## Sn2S3Se (P3m1)
PET-OMAD-S+D3(BJ) (machine-learned potential) results
V/N: 21.8 Å³ per atom

## GeHf2O6 (C222), under 0.5 GPa
DFT (PBEsol) results
maximum distance from O to its first-shell neighbors: 1.929 Å
volume change: -0.625 %

## ordered MgS0.5Se0.5 (P-4m2)
DFT-LDA results
softest optical mode frequency at q = 0 (negative if unstable): 96.67 cm^-1

## HfSnS4 (Cmmm), -1% biaxial strain in the (001) plane
DFT-LDA results
remark: doubtful
DOS within ~0.2 eV of EF: 0.130 states/eV per atom

## PtPdF8 (C2)
DFT (PBE) results
cell parameter a: 9.489 Å
length of lattice vector b: 6.041 Å
unit cell dimension c: 6.712 Å
crystallographic density Dx: 5.517 g/cm³
mean nearest-neighbour distance: 1.928 Å
interaxial angle β in the conventional cell: 134.8 degrees

## dititanium nitride (R-3m)
rev-vdW-DF2 results
DOS within ~0.2 eV of EF: 0.841 states/eV per atom
⟨vF⟩: 2.895 10⁵ m/s

## YAl3N4 (Cmmm), -1.5% (001) biaxial strain
DFT (PBE) results
V/N: 9.9 Å³ per atom

## ReO3-type tungsten trioxide, -4.5% [001] uniaxial strain, lateral dimensions fixed
GW (G₀W₀@PBE) results
theoretical electronic band gap: 0.88 eV
measured: unstrained WO3 (monoclinic, P21/c): band gap 2.8 eV

## Ta3VC4 (P21/m)
DFT-LDA results
DOS within ~0.4 eV of EF: 0.380 states/eV per atom

## ScAl3O6 (R3), -1.5% (0001) biaxial strain
rigid-ion Morse (force field) results
V/N: 9.0 Å³ per atom

## cubic aluminum nitride (F-43m), uniaxially strained by -1% along [001]
DFT (r2SCAN) results
total energy per atom referenced to zero strain: 0.620 meV per atom
σ (uniaxial, tension positive): -1.887 GPa

## Mg7SeSTe5 (Cm)
DFT (r2SCAN) results
enthalpy of formation: -1.18 eV/atom

## ordered Sc0.8In0.2N (I4/m)
DFT (PBEsol) results
enthalpy of formation: -1.63 eV/atom

## Na6O2BrI (P4/mmm)
SevenNet-0 (machine-learned potential) results
softest optical mode frequency at q = 0 (negative if unstable): 66.20 cm^-1

## ScInGa2O6 (R3), -0.75% biaxial strain in the (0001) plane
PBE0 results
theoretical electronic band gap: 5.30 eV

## InBSb2 (R3m)
DFT (PBEsol) results
enthalpy of formation: 0.44 eV/atom

## HfZr2TiO8 (I-42m), ε_biax = -3% in the (110) plane, all other strains zero
DFT (PBEsol) results
total energy per atom referenced to zero strain: 26.23 meV per atom
average of the two in-plane principal stresses (tension taken as positive): -13.92 GPa

## ordered Hf0.4Zr0.6O2 (R-3m)
DFT (PBEsol) results
cell parameter a: 3.570 Å
unit cell dimension c: 43.72 Å
crystallographic density Dx: 8.163 g/cm³
mean nearest-neighbour distance: 2.178 Å
minimum first-shell distance around O: 2.165 Å
maximum distance from O to its first-shell neighbors: 2.206 Å

## ordered W0.5Mo0.5N (P3m1), uniaxially strained by +1.5% along [0001]
DFT (PBEsol) results
remark: without LO-TO splitting
top zone-centre optical mode: 717 cm^-1

## YInAlN3 (C2/m)
DFT (PBEsol) results
crystallographic density Dx: 6.287 g/cm³
mean nearest-neighbour distance: 2.141 Å
cell parameter a: 14.09 Å
length of lattice vector b: 3.281 Å
unit cell dimension c: 6.430 Å
interaxial angle β in the conventional cell: 104.2 degrees

## boron nitride (P-6m2)
DFT (r2SCAN) results
remark: doubtful: it includes the strain energy of another functional's geometry
energy relative to the R3m phase: -0.15 meV per atom

## InGaAl2Sb4 (P-4m2), uniaxially strained by -1% along [110]
DFT (PBE) results
cell parameter a: 4.459 Å
unit cell dimension c: 12.68 Å
crystallographic density Dx: 4.778 g/cm³
mean nearest-neighbour distance: 2.719 Å
minimum first-shell distance around Ga: 2.708 Å
maximum distance from Ga to its first-shell neighbors: 2.708 Å

## ordered Hf0.5Zr0.5N (C2/m), uniaxially strained by +2% along [100]
DFT (PBE) results
V/N: 12.0 Å³ per atom

## Be2TeS (P-4m2)
TASK results
theoretical electronic band gap: 2.69 eV